Crystal, Method, Remark, Thermochemical threshold energy at 0 K [eV]
the gas-phase dissociative electron attachment e⁻ + SiHEt3 → SiHEt2⁻ + C2H5, ωB97M-V//ωB97X-D3(BJ), not checked against measurements, 2.66